Simulation summary

Crystal; System; Method; Remark; Saddle-point energy relative to the isolated reactants [eV]; Surface reaction barrier starting from the adsorbed state [eV]
amorphous MoO3 with 4.1 OH per nm² (a model of molybdenum's native oxide); "reaction O-[C4H12NSi]* + HfCl4 → O-HfCl3* + [C4H12NSi]Cl at a full inhibitor layer of bis(dimethylamino)dimethylsilane (bound by SiMe2(NMe2)2 + H* → SiC4H12N* + C2H7N; 2.0 per nm²), 1.46 nm² cell"; optB88-vdW//r²SCAN+rVV10; "not checked against measurements; an unconfirmed saddle; one patch of a glass that a learned potential made"; -0.12; 1.08